Calculated properties

At the BEEF-vdW level, scandium substituting for hafnium (ScHf) in Hf₃Si (No. 223) (1 of 24 replaced) shows a density of electronic states g(E) within roughly 0.4 eV on either side of the Fermi level of 1.081 states/eV per atom.